DFT results

| Formula | System | Functional | Remark | ALD process window, max. temperature (50–400 °C scanned) [°C] |
|---|---|---|---|---|
| deposition of rhodium on Rh(111) by thermal ALD cycles of cyclopentadienyl(1,5-cyclooctadiene)rhodium/NH3/H2 | doses: 10 Pa for 2 s then 100 Pa for 10 s then 100 Pa for 10 s, with 5 s purges, cod: 1,5-cyclooctadiene | a mean-field microkinetic model on r2SCAN+rVV10//rev-vdW-DF2 (worse than guessing on published processes) | this model missed its lab check; the model has no sink for the precursor's carbon, so any that stays limits growth; no sign that the precursor is stable; the slab's lower magnetic state isn't used | 400 |
| Ru deposition on an Ru(10-11) substrate by thermal ALD with sequential exposures to Ru(C(CH2)3)(CO)3 and N2H4 | doses: 10 Pa for 2 s then 100 Pa for 10 s, with 5 s purges, tmm: trimethylenemethane | a mean-field microkinetic model on optB88-vdW//rev-vdW-DF2 (worse than guessing on published processes) | this model missed its lab check; the model has no sink for the precursor's carbon, so any that stays limits growth; no sign that the precursor is stable | 400 |